Calculations on Sc4GaS3 [C2/m] with r²SCAN yield an electrical resistivity of a square nanowire 8 nm wide at 300 K (r2SCAN) of 52.0 μΩ·cm. Calculations on HoNi2B [Pnma] with r²SCAN yield an electrical resistivity of a square nanowire 8 nm wide at 300 K (r2SCAN) of 94.2 μΩ·cm. With r²SCAN, we obtain for Zr2AlN MAX phase an electrical resistivity of a square nanowire 8 nm wide at 300 K (r2SCAN) of 37.7 μΩ·cm. Calculations on Cu3In2 [P-3m1] with r²SCAN yield an electrical resistivity of a square nanowire 8 nm wide at 300 K (r2SCAN) of 16.0 μΩ·cm.